DFT results

Calculations on amorphous Ge49In19Te32 with r²SCAN with HSE06's shift (remark: a learned potential made the glass) yield a refractive index at a wavelength of 1550 nm of 4.989.

Calculations on Ti0.25Ge0.13Al0.05Te0.57O1.975 glass with r²SCAN+rVV10 (remark: a learned potential made the glass) yield a density ρ of 4.865 g cm⁻³, a Young modulus of 55.0 GPa, an average cation coordination number of 4.31, an average bond distance of 1.907 Å and a formation energy E_f of -1.81 eV per atom.

With r²SCAN with HSE06's shift, we obtain for amorphous Ge16Te50S34 (remark: a learned potential made the glass; this method failed a lab check: Tauc gap, between like materials) a computed Tauc gap of 0.837 eV.

With r²SCAN with HSE06's shift, we obtain for amorphous In33Ga29Zn21W17 oxide (remark: a learned potential made the glass) a computed Tauc gap of 3.60 eV and a refractive index at a wavelength of 633 nm of 2.014.

With r²SCAN, we obtain for In0.64Al0.36O1.5 glass (remark: a learned potential made the glass) a static relative permittivity of 13.9.

Calculations on S37Sb40Se23 glass with r²SCAN (remark: a learned potential made the glass) yield a static relative permittivity of 24.2.

With r²SCAN+rVV10, we obtain for YScZrHfOxNy glass (Y:Sc:Zr:Hf = 63:21:9:7, O:N = 75:25) (remark: a learned potential made the glass) a density ρ of 5.208 g cm⁻³, a Young modulus of 114 GPa, an average cation coordination number of 5.76, an average bond distance of 2.241 Å and a formation energy E_f of -3.22 eV per atom.

With r²SCAN+rVV10, we obtain for amorphous Sb11In7Se76Te6 (remark: a learned potential made the glass) a density ρ of 4.897 g cm⁻³, a Young modulus of 18.6 GPa, an average bond distance of 2.568 Å and a formation energy E_f of -0.0854 eV per atom.

Calculations on amorphous Ge25Sb7Se68 with r²SCAN+rVV10 (remark: a learned potential made the glass) yield a density ρ of 4.321 g cm⁻³, a Young modulus of 15.2 GPa, an average atomic coordination of 2.58, an average bond distance of 2.421 Å and a formation energy E_f of -0.181 eV per atom.

With r²SCAN+rVV10, we obtain for amorphous Hf81Al13Ti6 oxide (remark: a learned potential made the glass) a density ρ of 8.675 g cm⁻³, a Young modulus of 161 GPa, an average cation coordination number of 6.17, an average bond distance of 2.068 Å and a formation energy E_f of -3.65 eV per atom.

Calculations on Ge50Se37Si13 glass with r²SCAN+rVV10 (remark: a learned potential made the glass) yield a density ρ of 4.503 g cm⁻³, a Young modulus of 45.9 GPa, an average atomic coordination of 3.26, an average bond distance of 2.434 Å and a formation energy E_f of -0.0691 eV per atom.

With HSE06, we obtain for Ge25Sb24Se37.7Te13.3 glass (remark: a learned potential made the glass) a computed gap without tail states of 1.58 eV.

Calculations on Ga0.4Zn0.32Zr0.28O1.48 glass with r²SCAN (remark: a learned potential made the glass) yield a static relative permittivity of 17.6.

Calculations on Ge6Sb16Te78 glass with r²SCAN with HSE06's shift (remark: a learned potential made the glass) yield a refractive index at a wavelength of 1550 nm of 4.817.

Calculations on N28Ni51Si21 glass with r²SCAN (remark: a learned potential made the glass) yield a density ρ of 6.182 g cm⁻³, an average atomic coordination of 8.86, an average bond distance of 2.350 Å and a formation energy E_f of -0.222 eV per atom.

With r²SCAN, we obtain for Sn0.47In0.44W0.09O1.87 glass (remark: a learned potential made the glass) a static relative permittivity of 15.4.

Calculations on Ti0.54Al0.46O1.77 glass with r²SCAN (remark: a learned potential made the glass) yield a static relative permittivity of 20.5.

Calculations on SiBOxNy glass (Si:B = 56:44, O:N = 89:11) with r²SCAN with HSE06's shift (remark: a learned potential made the glass) yield a computed Tauc gap of 5.86 eV and a refractive index at a wavelength of 633 nm of 1.495.

With r²SCAN with HSE06's shift, we obtain for AlSiMgBOxNy glass (Al:Si:Mg:B = 35:26:23:16, O:N = 53:47) (remark: a learned potential made the glass) a computed Tauc gap of 4.72 eV and a refractive index at a wavelength of 633 nm of 1.810.

With r²SCAN with HSE06's shift, we obtain for Ta0.36Y0.34Hf0.3O2.01 glass (remark: a learned potential made the glass) a computed Tauc gap of 5.07 eV and a refractive index at a wavelength of 633 nm of 2.060.

With r²SCAN+rVV10, we obtain for Al0.53Ta0.36La0.11O1.86 glass (remark: a learned potential made the glass) a density ρ of 5.640 g cm⁻³, a Young modulus of 111 GPa, an average cation coordination number of 5.28, an average bond distance of 1.980 Å and a formation energy E_f of -3.21 eV per atom.

With r²SCAN, we obtain for Zn0.4In0.36Sn0.24O1.42 glass (remark: a learned potential made the glass) a static relative permittivity of 15.8.

Calculations on As30Ge35Se35 glass with r²SCAN (remark: a learned potential made the glass) yield a static relative permittivity of 14.3.

With r²SCAN+rVV10, we obtain for Si0.47Y0.39Al0.14O1.735 glass (remark: a learned potential made the glass) a density ρ of 3.694 g cm⁻³, a Young modulus of 92.2 GPa, an average cation coordination number of 5.08, an average bond distance of 2.007 Å and a formation energy E_f of -3.37 eV per atom.

Calculations on amorphous Zr58Hf42 oxynitride with 42% N with r²SCAN+rVV10 (remark: a learned potential made the glass) yield a density ρ of 7.425 g cm⁻³, a Young modulus of 160 GPa, an average cation coordination number of 6.03, an average bond distance of 2.147 Å and a formation energy E_f of -2.81 eV per atom.

With r²SCAN with HSE06's shift, we obtain for La0.57Zr0.29Hf0.14O1.715 glass (remark: a learned potential made the glass) a computed Tauc gap of 5.22 eV and a refractive index at a wavelength of 633 nm of 2.091.

With r²SCAN+rVV10, we obtain for Ge5Se95 glass (remark: a learned potential made the glass) a density ρ of 4.189 g cm⁻³, a Young modulus of 11.6 GPa, an average atomic coordination of 2.10 and a formation energy E_f of 0.0504 eV per atom.

With r²SCAN, we obtain for Si0.53B0.47O1.765 glass (remark: a learned potential made the glass) a static relative permittivity of 3.53.

Calculations on Ge28Sb12Se60 glass with r²SCAN+rVV10 (remark: a learned potential made the glass) yield a density ρ of 4.652 g cm⁻³, a Young modulus of 20.4 GPa, an average atomic coordination of 2.68, an average bond distance of 2.469 Å and a formation energy E_f of -0.181 eV per atom.

With r²SCAN+rVV10, we obtain for In0.57Ge0.22Sn0.13Si0.08O1.715 glass (remark: a learned potential made the glass) a density ρ of 5.951 g cm⁻³, a Young modulus of 100 GPa, an average cation coordination number of 5.29, an average bond distance of 2.047 Å and a formation energy E_f of -1.87 eV per atom.

With HSE06, we obtain for Sb15Te85 glass (remark: a learned potential made the glass) a computed gap without tail states of 1.00 eV.

Calculations on As11S16Sb50Se23 glass with r²SCAN with HSE06's shift (remark: a learned potential made the glass; this method failed a lab check: Tauc gap, between like materials) yield a computed Tauc gap of 0.723 eV.